r²SCAN on r²SCAN+rVV10 geometries predicts that a substrate-free HfO₂ film 6 cation layers thick, cut parallel to the (001) plane of the monoclinic P21/c crystal (2×1 cell, bare, doped with 1 Nb for Hf and 1 N for O per 53 Å² cell, dopants in the middle layers) (remark: not checked against measurements) has a solution energy (taking up monoclinic NbON and giving off monoclinic HfO2) of 0.550 eV per Nb and a magnitude of the change on doping in the vacuum-level step of 0.14 eV.